DFT results

PET-MAD-S 1.6 (machine-learned potential) run on (010)-oriented W3Ge2Si4 surface in C2/m, 6.9 Å film finished: surface formation energy = 2.0 J m-2
SevenNet-0 (machine-learned potential) run on (111)-oriented fcc Ag surface, 4.7 Å film finished: surface formation energy = 0.8 J m-2; vs observed: Ag (Fm-3m): mean surface energy 1.12 J/m² (solid at melting point)